Calculated properties

## tetragonal Sr3Zr3In2N2 in P-4m2, No. 115, -1.2% biaxial strain parallel to (001)
GGA-PBEsol results
strain perpendicular to the (001) plane: 0.729 %

## BiFeO3 in P4mm, -0.8% biaxial strain in the (001) plane
rev-vdW-DF2 results
strain perpendicular to the (001) plane: 1.006 %

## Sc4InN5 in I4/m, +2% biaxial strain in the (001) plane
r²SCAN results
strain perpendicular to the (001) plane: -1.252 %

## tetragonal Co2B in I4/mcm, No. 140, +1% biaxial strain parallel to (001)
LDA results
strain perpendicular to the (001) plane: -1.054 %